At the PBE0-D3(BJ)/SMD//B3LYP-D4 with no outer waters level, the aqueous conversion of [Cd(C2H4O7P2)(H2O)4]²⁻ (distorted octahedral, singlet, ligand bound by 2 phosphoryl O, protonated at alcohol O) to [Cd(C2H4O7P2)(H2O)3]²⁻ (trigonal bipyramidal, singlet, ligand bound by 2 phosphoryl O, protonated at alcohol O) (balanced by liquid water; ligand, in any protonation state: 1-hydroxyethane-1,1-diphosphonate) (remark: not checked against measurements) shows a Gibbs energy change under standard-state conditions at 25 °C of -0.4 kJ/mol.
According to r2SCAN+rVV10, single W adatom on a free-standing h-BN monolayer containing a single N vacancy (where it lands from above, in a periodic sheet of 71 atoms) has an E_HOMO − E_vac (atom side) of -4.30 eV and a LUMO energy relative to the vacuum level on the atom's side of -3.14 eV.
At the optB88-vdW//rev-vdW-DF2 level, the reaction PFO* → PF* + O* on Rh(211) (remark: not checked against measurements) shows a reaction energy relative to isolated adsorbed species, without coadsorbate interactions of -0.37 eV.
According to r2SCAN+rVV10//rev-vdW-DF2, Ni(iPr-amd)2 adsorbed on Al/Ni-terminated NiAl(110) (iPr-amd: N,N'-diisopropylacetamidinate) (remark: the same calculation in rev-vdW-DF2 missed its lab check) has an Ead (negative = bound) of -2.23 eV and an E_form using solid Ni and CH4, NH3 and H2 gases as references of 14.61 eV.
At the ωB97M-V//ωB97X-D3(BJ) level, H⁺ fragment ion production via e⁻ + GaH2(PH3) → GaH(PH3) + H⁺ + 2e⁻ in the gas phase (remark: not checked against measurements) shows a thermodynamic energy threshold E_thr at 0 K of 15.28 eV.
At the r2SCAN + T-matrix and Boltzmann transport level, a Si interstitial defect in AlN (charge +2, no free-carrier scattering, 1e20 defects/cm³) (remark: this method missed its lab check on dopants that give free carriers; the defect's scattering is probably a little low; rough, as a distortion around the defect is nearly unstable) shows a mean phonon-defect scattering rate τ⁻¹ at a frequency of 2 THz of 200 ns⁻¹, a mean phonon-defect scattering rate τ⁻¹ at a frequency of 3 THz of 14 ns⁻¹, a mean phonon-defect scattering rate τ⁻¹ at a frequency of 4 THz of 31 ns⁻¹, a mean phonon-defect scattering rate τ⁻¹ at a frequency of 6 THz of 140 ns⁻¹, a mean phonon-defect scattering rate τ⁻¹ at a frequency of 8 THz of 190 ns⁻¹ and a mean phonon-defect scattering rate τ⁻¹ at a frequency of 12 THz of 230 ns⁻¹.
At the PBE0-D3(BJ) level, the gas-phase reaction SnCl2(C2H4) → SnCl2 + C2H4 (remark: a ligand is only loosely held) shows a shortest Sn-C distance to the leaving ligand in the reactant of 2.902 angstrom, a longest Sn-C bond length to the leaving ligand in the reactant of 3.003 angstrom, a total Mayer-Wiberg bond order to the leaving ligand of 0.27, a total Bader charge of the departing ligand in the reactant complex of 0.08 e and a non-ZPE-corrected dissociation energy to fragments in their unrelaxed geometries of 43 kJ/mol.
At the r2SCAN ΔSCF on r2SCAN+rVV10 geometries level, a Mo atom (in C6H18MoN3; bonded to 3 N, and to 3 O of the surface) of reacted Mo(NMe2)4 (split into C6H18MoN3 (on O) and C2H6N (on Si)) on dried amorphous SiO2 substrate with exposed, strained silicon sites and 1.4 × 10¹⁴ free OH groups per cm² (coverage 0.69 per nm²) (remark: its lab check passed, but had no case like this; one small patch, and a learned potential made the glass; the surface is metastable, as it has a lower form; its calibration, in a metal, may not carry over; other products may be lower; less sure for a transition metal in a compound) shows a Mo 3d5/2 core-level binding energy (CLBE, from the surface's pre-adsorption vacuum level, aligned to one measured peak) of 234.18 eV.
According to rev-vdW-DF2, the reaction CHCHC* → CHC* + CH* on Co(0001) (remark: this method missed its lab check; the barrier may be too low, as DFT didn't follow the whole path) has an activation energy (Ea) relative to the adsorbed reactant state of 0.83 eV.
At the r2SCAN-D4//ωB97X-D3(BJ) level, the gas-phase dissociation InMe(NCO) → In(NCO) + CH3 (remark: not checked against measurements) shows a ΔE_diss(0 K) of 0.63 eV.
At the CCSD(T)//ωB97X-D3(BJ) level, the gas-phase dissociative electron attachment e⁻ + Si(allyl)F3 → Si(allyl)F2⁻ (rearranged) + F (remark: not checked against measurements) shows a thermodynamic energy threshold E_thr at 0 K of 5.22 eV.
According to DFT (r2SCAN), a suspended (101)-oriented film, 0.42 nm in thickness, of IrSi in #62 (6 atomic layers, both faces Ir-terminated and cut 0.21 Å above the next Si layer, 300 K, current along [10-1]) (remark: not checked against measurements; partly reconstructed from the ideal cut) has a G_ball/W of 2.17 G₀/nm, an area-normalized ballistic conductance of 0.404 ×10¹⁵ S/m², a conductance per unit cross section relative to bulk in the ballistic limit of 1.56 and a σ/σ_bulk in the constant relaxation time approximation with τ = τ_bulk of 2.20.
According to DFT (LDA), monoclinic (P21/c) HfO2 with Gd on 6.25% of the cation sites and compensating vacancies on 1.56% of the O sites (clamped to the polar phase's (001) plane at -2% biaxial strain, in its own lowest orientation, one quasi-random Hf30Gd2O63 cell) (remark: not checked against measurements) has a shortest axis of the pseudocubic unit cell of 4.896 angstrom, an intermediate pseudocubic lattice parameter of 5.095 angstrom and a longest pseudocubic lattice constant of 5.330 angstrom.
According to DD-r2SCAN, a S atom occupying a Si lattice site in 4H-CSi in #186 (on the quasi-cubic site of Si, net spin 0 μB at charge 0 and 1 μB at charge -1, in a metastable form at charge 0) (remark: such barriers missed their lab check, and real ones can be far lower) has a Marcus barrier height for electron trapping at the defect with charge 0 of 0.00 eV.
At the DFT (r2SCAN) level, the Au adatom on Al/Au-terminated fluorite AuAl2(110) (ideal cut) (remark: not checked against measurements; may depend on the cell's size; this ideal face wouldn't be stable in equilibrium) shows an effective formation energy with chemical potentials set by the stoichiometric bulk crystal at 300 °C of -0.24 eV.
According to DFT (r2SCAN), Cd-substituted wurtzite ZnO (25% cation-site substitution) ((0001) film at -2% biaxial strain, one quasi-random Zn36Cd12O48 cell, single domain) (remark: the same calculation in r2SCAN+rVV10 missed its lab check) has a clamped-film piezoelectric coefficient d33,f along the film normal of 5.07 pm/V.
According to HSE06 (relaxed in HSE06), low-density amorphous InGaZnO4 (mass density 4.75 g/cm³) containing an H_i defect (remark: a learned potential made the glass; probably too shallow; only 16 of 32 sites gave a value; leaves out levels buried in the valence band) has a std. dev. over sites of the occupied H KS level, charge -1 of 0.12 eV.
At the PBEsol + Boltzmann transport with a constant mean free path level, Cu2InLa2 in #127 (r2SCAN structure) (remark: the same calculation in r2SCAN missed its lab check; the mean Hall coefficient's sign depends on the scattering that is assumed) shows an ordinary Hall coefficient R0 at 295 K in a weak field parallel to a (negative for electron-like carriers) of 0.953 ×10⁻¹⁰ m³/C, a weak-field ordinary Hall constant at 295 K for a c-axis field (positive if hole-like) of 3.08 ×10⁻¹⁰ m³/C and a 295 K ordinary Hall coeff. (low field, avg. over directions, − for electrons, + for holes) of 1.66 ×10⁻¹⁰ m³/C.
At the ωB97M-V//ωB97X-D3(BJ) level, the gas-phase dissociative ionization e⁻ + nBuOH → nPr⁺ (rearranged) + CH2OH + 2 e⁻ (parent molecule: 1-butanol) shows a thermodynamic energy threshold E_thr at 0 K of 10.70 eV.
At the ωB97M-V/SMD//B3LYP-D4 with no outer waters level, the reaction [Hg(H2O)6]²⁺ + C3H3N2⁻ ⇌ [Hg(C3H4N2)(OH)(H2O)]⁺ + 4 H2O in aqueous solution (ligand, in any protonation state: imidazole) (remark: this method missed its lab check; the method's mean absolute error on like measurements is 8.1 log units) shows a log10 K_assoc at T = 25 °C of 29.7 and a ΔG° of reaction at 25 °C of -169.6 kJ/mol.
According to scalar-relativistic r2SCAN, an isolated Sc⁰–Tc⁰ atom pair (lowest electronic state found, spin-unrestricted) has a ⟨S²⟩ at 1.2 Å of 0.00, a ⟨S²⟩ at 1.3 Å of 0.00, a ⟨S²⟩ at 1.4 Å of 0.00, a ⟨S²⟩ at 1.5 Å of 0.00, a ⟨S²⟩ at 1.6 Å of 2.01 and a ⟨S²⟩ at 1.8 Å of 2.02.
According to LAK on r2SCAN geometries, an O atom (neighbours Ga at 1.85 Å (which has 3 O), Ga at 1.88 Å (4 O), Zn at 1.98 Å (5 O); 2.97 Å from the defect) at an O vacancy (charge +1; the missing O was bonded to 1 In, 1 Ga and 1 Zn; nearest metals Ga at 2.1 Å, In at 2.1 Å, Zn at 2.5 Å, Zn at 3.2 Å and Ga at 3.4 Å) in amorphous In-Ga-Zn-O (In:Ga:Zn = 1:3:6) (remark: a learned potential made the glass; this form is never the stable one in HSE06) has a s-like net spin within the atom's PAW radius of 0.008 electrons and a p-orbital spin population in the atom's PAW sphere of 0.059 electrons.
At the r2SCAN+rVV10 level, wurtzite AlN with B on 4.17% of the cation sites ((0001) film at -2% biaxial strain, one quasi-random Al46B2N48 cell, lowest unconstrained path found for polarization reversal in 48 formula units) shows a volume per cation at the transition state of 20.11 Å³, a saddle-point c/a ratio of 1.685 and a calculated VBM–CBM gap (at the transition state) of 4.74 eV.
At the DFT (r2SCAN) level, P at the coincidence interface of Cu(111) with Ta-terminated WC-type TaN(0001) (substituting for Cu 1.1 Å from the interface plane, one solute atom per 0.66 nm², matched at 4:3 surface cells, rotated by 30°, TaN strained by -0.6% and -0.6%) (remark: not checked against measurements; an idealized interface, with no sites tried inside the TaN) shows a solute segregation energy, referenced to a substitutional site in bulk Cu (negative values favour segregation) of -0.81 eV.
According to scalar-relativistic r2SCAN, an isolated Al⁰–Sn⁰ atom pair (lowest electronic state found, relative to the separate atoms) (remark: not checked against measurements; the basis may hold a barely bound electron too tightly) has an interatomic potential at 0.4 Å of 2314.8 eV.
According to DFT (r2SCAN), interstitial F next to interstitial F in diamond cubic Si in Fd-3m (in its lowest form at each charge) (remark: the pair may not be bound) has a lowest principal elastic dipole moment at charge +2 and EF = Ev (positive sign: defect expands the lattice) of 8.4 eV, a second-largest principal value of the elastic dipole tensor Pij at q = +2 with the Fermi level at the valence band edge (positive sign for expansion) of 15.7 eV and a largest principal value of the elastic dipole tensor in charge state +2 with the Fermi level at the VBM (positive for lattice expansion) of 22.6 eV.
At the r2SCAN on r2SCAN+rVV10 geometries level, one He atom in Si3N4 glass (at one cell's bottleneck, in a ring of 4 Si and 4 N atoms, centred 1.75 Å from the nearest atom of the undisturbed glass, closest contact He to N 1.98 Å) (remark: not checked against measurements; a learned potential made the glass) shows a gas permeation barrier, taken as the maximum insertion energy along the easiest path through the glass with respect to the free gas of 2.24 eV and a migration barrier from the lowest-energy site to the highest saddle point on the most favorable path through the glass of 2.10 eV.
According to r2SCAN+rVV10, wurtzite AlN with 2.08% Li and 4.17% Ti on the cation sublattice (stress-free, one quasi-random Al45Ti2LiN48 cell, single domain) (remark: this method missed its lab check) has a d33 piezoelectric coefficient of 6.2 pm/V, a d31 piezoelectric coefficient of -2.4 pm/V, a d15 piezoelectric coefficient of -2.5 pm/V and a substrate-clamped piezoelectric response d33,f along c of 4.67 pm/V.
At the harmonic transition-state theory on rev-vdW-DF2 level, the surface reaction NH2(ads) + O(ads) → NH(ads) + OH(ads) on Ru(0001) (remark: this method missed its lab check on barriers) shows a log10 k_fwd (s⁻¹ per site, unit coverages) at 200 °C of 0.6, a log10 k_fwd (s⁻¹ per site, unit coverages) at 300 °C of 2.8, a log10 k_fwd (s⁻¹ per site, unit coverages) at 400 °C of 4.4 and a log10 of the site-normalized backward rate constant in s⁻¹ at unit coverages, 300 °C of 2.6.
At the CCSD(T) with measured sublimation enthalpies level, the reaction Ir(C2H4)2Cp(g) + 1/4 CH3OH(g) → Ir(s) + CpH(g) + 2 C2H4(g) + 1/4 CO(g) shows a 298 K reaction enthalpy of 0.51 eV.
At the ωB97M-V//ωB97X-D3(BJ) level, gaseous AsCl(NCO) (name: chloro(isocyanato)arsenic) (remark: not checked against measurements) shows an adiabatic ionisation potential (AIP) of 8.31 eV.
At the hybrid DFT (HSE06) level, monoclinic (P21/c) HfO2 with Pb on 3.12% of the cation sites and compensating vacancies on 1.56% of the O sites (stress-free, one quasi-random Hf31PbO63 cell) (remark: not checked against measurements) shows a one third of the trace of the optical dielectric tensor of 4.33.